{"compound": "orthorhombic Ag3Sn (100)", "system": "11.9 Å slab", "method": "PBE+D3", "density of states N(E) averaged over approximately E_F ± 0.2 eV [states/eV per atom]": 0.281}